Computed values

compound, space group, method, result
tetragonal PdCu3SbSe5, #99, r2SCAN+rVV10, net magnetic moment 0.00 μB/atom
CuBS2, P-4m2, r²SCAN, bulk modulus 122 GPa
monoclinic Ca2CN2Cl2, #12, r²SCAN, volume 18.3 Å³/atom
orthorhombic Ta3N4, #62, r²SCAN, volume 10.3 Å³/atom